* amorphous InGaZnO4 with a low mass density of 5.53 g cm⁻³, O atom (neighbours Ga at 1.85 Å (which has 4 O), In at 2.07 Å (4 O), In at 2.16 Å (5 O); 2.84 Å from the defect) at an O vacancy (charge +2; the missing O was bonded to 1 In, 1 Ga and 1 Zn; nearest metals Ga at 1.8 Å, Zn at 1.8 Å, In at 2.2 Å, Zn at 2.8 Å and Zn at 3.3 Å): LAK with a full core hole on r²SCAN geometries (remark: such values missed their lab check; a learned potential made the glass) change in oxygen K-edge X-ray absorption onset energy from that of the same atom without the defect -0.44 eV, O K-edge XAS centroid shift vs. the same atom in the defect-free structure 0.07 eV